crystal  system  method  remark  NQCC C_Q for ²H [MHz]  quadrupolar asymmetry parameter ηQ
amorphous In-Ga-Zn oxide (In:Ga:Zn = 2:1:1)  H atom (neighbours Zn at 1.64 Å (which has 3 O), Zn at 1.73 Å (3 O); nearest O at 2.67 and 2.71 Å) at an O vacancy with one H 2.3 Å away (charge -1; as H on metal; the missing O was bonded to 1 In, 1 Ga and 1 Zn; the metals nearest to the vacant site are Ga at 1.6 Å, In at 1.8 Å, Zn at 2.6 Å, Zn at 2.9 Å and Ga at 3.4 Å)  HSE06 on r²SCAN geometries  such values missed their lab check, which had only other elements; a learned potential made the glass; metals trap two of the electrons, and in HSE06 such forms are almost never as stable as charge +1  0.078  0.23
amorphous 2:3:1 indium-gallium-zinc oxide  H atom (neighbours In at 1.78 Å (which has 4 O); nearest O at 2.49 and 2.62 Å) at an O vacancy holding one H (charge -1; as H on metal; the missing O was bonded to 2 In and 1 Ga; nearest metals In at 1.6 Å, Ga at 2.4 Å, In at 2.4 Å, Ga at 2.8 Å and Zn at 3.1 Å)  HSE06 on r²SCAN geometries  such values missed their lab check, which had only other elements; a learned potential made the glass; metals trap two of the electrons, and in HSE06 such forms are almost never as stable as charge +1  0.044  0.29
amorphous indium gallium oxide with an atomic In:Ga ratio of 3:1  H atom (of a hydroxyl; nearest O at 0.978 and 2.44 Å; its O has Ga at 1.94 Å (which has 4 O), In at 2.29 Å (5 O), In at 2.35 Å (6 O)) at interstitial H (charge +1; as a hydroxyl; nearest metals Ga at 2.4 Å, In at 2.6 Å, In at 2.7 Å, In at 3.4 Å and In at 3.6 Å)  HSE06 on r²SCAN geometries  such values missed their lab check, which had only other elements; a learned potential made the glass  0.267  0.04
amorphous 10:1:1 indium-gallium-zinc oxide  H atom (of a hydroxyl; nearest O at 0.990 and 1.79 Å; its O has Zn at 2.00 Å (which has 5 O), In at 2.24 Å (6 O), In at 2.32 Å (6 O)) at interstitial H (charge +1; as a hydroxyl; nearest metals Zn at 2.5 Å, In at 2.8 Å, In at 2.9 Å, In at 3.0 Å and In at 3.0 Å)  LAK on r²SCAN geometries  such values missed their lab check, which had only other elements; a learned potential made the glass; the structure isn't a minimum in HSE06; includes a lasting rearrangement of the glass  0.218  0.04
amorphous gallium zinc oxide with an atomic Ga:Zn ratio of 2:1  H atom (neighbours Ga at 1.61 Å (which has 3 O), Ga at 1.95 Å (4 O); nearest O at 2.58 and 2.63 Å) at an O vacancy holding one H (charge +1; as H on metal; the missing O was bonded to 3 Ga; nearest metals Ga at 1.7 Å, Ga at 2.1 Å, Ga at 3.0 Å, Ga at 3.0 Å and Zn at 3.1 Å)  LAK on r²SCAN geometries  such values missed their lab check, which had only other elements; a learned potential made the glass  0.068  0.28
amorphous InGaZnO4 with a low mass density of 5.53 g cm⁻³  H atom (neighbours Zn at 1.66 Å (which has 3 O), Zn at 1.68 Å (3 O); nearest O at 2.76 and 2.76 Å) at two interstitial H from a split H2 (charge 0; as one H on metal and a hydroxyl; the metals nearest to either H are Zn at 1.7 Å, Zn at 1.7 Å, Zn at 2.3 Å, Ga at 2.4 Å and Ga at 2.6 Å)  LAK on r²SCAN geometries  such values missed their lab check, which had only other elements; a learned potential made the glass  0.055  0.64
amorphous gallium zinc oxide with an atomic Ga:Zn ratio of 5:1  H atom (neighbours Ga at 1.56 Å (which has 3 O); nearest O at 2.53 and 2.61 Å) at an O vacancy holding one H (charge +1; as H on metal; the missing O was bonded to 2 Ga and 1 Zn; nearest metals Ga at 1.8 Å, Ga at 2.2 Å, Zn at 2.4 Å, Ga at 2.9 Å and Ga at 3.1 Å)  DFT-r2SCAN  such values missed their lab check, which had only other elements; a learned potential made the glass  0.086  0.03
amorphous 1:4:1 indium-gallium-zinc oxide  H atom (of a hydroxyl; nearest O at 0.980 and 1.98 Å; its O has Ga at 1.91 Å (which has 5 O), Ga at 1.95 Å (5 O)) at interstitial H (charge -1; as a hydroxyl; nearest metals Ga at 2.4 Å, Ga at 2.6 Å, Zn at 2.7 Å, Ga at 2.8 Å and In at 3.0 Å)  DFT-r2SCAN  such values missed their lab check, which had only other elements; a learned potential made the glass; it may ionize in a larger cell; metals trap two of the electrons, and in HSE06 such forms are almost never as stable as charge +1  0.250  0.07